{"formula": "Bi3InTe6", "sg": "R3m", "case": "holes", "xc": "HSE06+SOC", "highest power factor over relaxation time (with a coefficient of at least 100 microvolt per K, 300 K) [×10¹⁰ W/(m K² s)]": 2.2, "highest power factor over relaxation time (with a coefficient of at least 100 microvolt per K, 600 K) [×10¹⁰ W/(m K² s)]": 8.8}
{"formula": "Cs2(N3)Br", "sg": "#127", "case": "CB electrons", "xc": "HSE06+SOC", "highest power factor over relaxation time (with a coefficient of at least 100 microvolt per K, 300 K) [×10¹⁰ W/(m K² s)]": 6.7}
{"formula": "antiperovskite Sm3AlC", "case": "positive charge carriers (holes)", "xc": "HSE06", "highest power factor over relaxation time (300 K) [×10¹⁰ W/(m K² s)]": 22, "highest power factor over relaxation time (600 K) [×10¹⁰ W/(m K² s)]": 52, "highest power factor over relaxation time (900 K) [×10¹⁰ W/(m K² s)]": 58}
{"formula": "SnGeTe2", "sg": "Pnma", "case": "holes", "xc": "HSE06+SOC", "highest power factor over relaxation time (300 K) [×10¹⁰ W/(m K² s)]": 7.6, "highest power factor over relaxation time (600 K) [×10¹⁰ W/(m K² s)]": 17, "highest power factor over relaxation time (900 K) [×10¹⁰ W/(m K² s)]": 26}
{"formula": "LaNb7O19", "sg": "#150", "case": "positive charge carriers (holes)", "xc": "HSE06+SOC", "highest power factor over relaxation time (300 K) [×10¹⁰ W/(m K² s)]": 4.6, "highest power factor over relaxation time (600 K) [×10¹⁰ W/(m K² s)]": 7.5, "highest power factor over relaxation time (900 K) [×10¹⁰ W/(m K² s)]": 11}
{"formula": "CaSb4Te7", "sg": "P-3m1", "case": "electrons", "xc": "HSE06+SOC", "highest power factor over relaxation time (300 K) [×10¹⁰ W/(m K² s)]": 1.8, "highest power factor over relaxation time (600 K) [×10¹⁰ W/(m K² s)]": 4.9, "highest power factor over relaxation time (900 K) [×10¹⁰ W/(m K² s)]": 13}
{"formula": "ordered Cd0.2Zn0.8Te", "sg": "#156", "case": "CB electrons", "xc": "HSE06+SOC", "highest power factor over relaxation time (with a coefficient of at least 100 microvolt per K, 300 K) [×10¹⁰ W/(m K² s)]": 1.3, "highest power factor over relaxation time (with a coefficient of at least 100 microvolt per K, 600 K) [×10¹⁰ W/(m K² s)]": 4.0}
{"formula": "Cu3GaAl2Se6", "sg": "#5", "case": "positive charge carriers (holes)", "xc": "r2SCAN+SOC", "remark": "The undoped crystal's own electrons and holes change the coefficient by 10 μV/K or more up to 10¹⁸ per cm³ at 900 K, and the second set's often at heavier doping and lower temperature too. Those values hang on the gap, and on giving electrons and holes the same relaxation time. r2SCAN usually makes a gap too narrow. HSE06 gives these bands a gap of 1.87 eV", "highest power factor over relaxation time (300 K) [×10¹⁰ W/(m K² s)]": 11, "highest power factor over relaxation time (600 K) [×10¹⁰ W/(m K² s)]": 33, "highest power factor over relaxation time (900 K) [×10¹⁰ W/(m K² s)]": 48}